Simulation summary

At the LDA level, KGaSnS4 [I-4] shows a V/N of 26.2 Å^3/atom. At the HSE06 level, Sr2GeSiN4 [I-4] shows a calculated density of 5.035 g/cm^3, an average nearest-neighbour interatomic distance of 1.980 Å, a cell length a of 5.518 Å, a cell length c of 7.191 Å and an average Sr-site bond length (4 nearest neighbors) of 2.596 Å.